According to GGA-PBE, a neutral vacant germanium site (Va_Ge) (next to 3 Ge and 1 Si) in ordered Sn0.125Si0.375Ge0.5 [Pm] (32 atoms/cell) has an average outward relaxation of the first-neighbor shell around the defect of -0.587 angstrom and a greatest distance moved by any host atom of 2.111 angstrom. At the PET-OMAD-S (machine-learned potential) level, bismuth substituting for germanium (Bi_Ge) in Sn2GeSTe2 [P3m1] (1/4 substitution) shows a substitution energy E_sub of -0.1 eV. According to GGA-PBEsol, CaSnPb2 [P4/mmm] has a DOS within ~0.4 eV of EF of 0.430 states/eV per atom. At the GGA-PBEsol level, D019 NbCo3 (remark: doubtful: it includes the strain energy of another functional's geometry) shows a formation enthalpy of -0.2 eV atom⁻¹. When NbCo3 (phase not stated) is measured, the formation enthalpy is -14.1 kcal/mol (298 K). At the GGA-PBEsol level, the (001) surface of C49 TiSi2 [Cmcm] (3.6 Å film) shows a DOS within ~0.2 eV of EF of 0.714 states/eV per atom. According to GGA-PBEsol, the (100) surface plane of ordered Hf0.5Ti0.5GaAs [C2] (8.9 Å thick) has a DOS within ~0.2 eV of EF of 0.616 states/eV per atom. According to GGA-PBEsol, iron substituting for tantalum (Fe_Ta) in a sheet of TaS2 (1/12 substitution) (remark: doubtful) has a DOS within ~0.4 eV of EF of 0.326 states/eV per atom. At the TPSS level, the (001) surface plane of TiO2 [Pnma] (18.0 Å thick) shows an EA of 3.8 eV. When TiO2 (phase not stated) is measured, the electron affinity is 3.9 eV.